Simulation summary

At the LAK level, Ta5Ga3 (I4/mcm) (r2SCAN structure) shows a (ρ₀λ)_a, constant mean free path of 31.4 ×10⁻¹⁶ Ω m², a ρ₀λ product along c (constant mean free path approximation) of 13.7 ×10⁻¹⁶ Ω m² and a ρλ product (constant mean free path, from the direction-averaged conductivity) of 22.0 ×10⁻¹⁶ Ω m².
At the DD-RSH-CAM level, interstitial P in HfZrO4 (Cmmm) (remark: a lower state may be missing; a charge may not be stable; this method missed its lab check) shows an ε(3-/4-) − Ev of 5.65 eV, an Ec − ε(3-/4-) of 0.80 eV, an ε(4-/5-) − Ev of 5.68 eV and an Ec − ε(4-/5-) of 0.77 eV.
At the HSE06-D3//r2SCAN+rVV10 level, ZnEt2 adsorbed on amorphous HfO2 with 6.7 F per nm² (coverage 0.84 per nm², intact) (remark: not checked against measurements; one small patch, and a learned potential made the glass; the surface is metastable, as it has a lower form; a bond of the surface opens) shows an adsorption energy, negative when adsorption is favourable of -1.24 eV.
According to DFT-HSE06, Cl_i in a-In-Ga-O (In:Ga = 1:1) (at a site where it rests at charge -1 as a chloride ion, with Cl bonded to Ga at 2.51 Å, In at 2.74 Å, In at 2.79 Å, Fermi level at the conduction band minimum, against ½Cl2) (remark: a learned potential made the glass; not checked against measurements; one site in one model) has a charged-state formation energy (q = -1) of -0.29 eV.